First-principles data

| formula | space group | theory | remark | net spin moment [μB/atom] |
|---|---|---|---|---|
| P₂S₂BrCl | Pmn2₁ | r2SCAN+D4 | - | 0.0 |
| LiRuCuSi | P42/mmc | DFT (r2SCAN) | - | 0.0 |
| KInCl₃F | Pmmn | DFT (r2SCAN) | - | 0.0 |
| MgSnN₂ | P4̄m2 | hybrid DFT (HSE06) | - | 0.0 |
| BeC₂N₃Te | C2/m | r2SCAN+rVV10 | - | 0.0 |
| Mg₇H₁₀F₄ | C2/m | hybrid DFT (HSE06) | - | 0.0 |
| Sm₃AuSnS₇ | P6₃ | DFT (r2SCAN) | 4f moments left out | 0.0 |
| Li3CrO3F | Pmmm | r2SCAN+U | the magnetic order is undecided | 0.2 |
| CsCl-type KH | Pm3̄m | r2SCAN+rVV10 | - | 0.0 |
| MnSbTe₂I | P3m1 | r2SCAN+rVV10 | - | 0.0 |
| Li2CaGe | Fm-3m | DFT (r2SCAN) | - | 0.0 |
| half-Heusler ScPtBi | - | DFT (r2SCAN) | - | 0.0 |
| Cs₂Pd₃Te₄ | Fmmm | r2SCAN+rVV10 | - | 0.0 |
| Sr₃PbO₄ | Fmm2 | DFT (r2SCAN) | - | 0.0 |
| HfOsSi | F4̄3m | DFT (r2SCAN) | - | 0.0 |
| SrCd₄ | I4/mmm | DFT (r2SCAN) | - | 0.0 |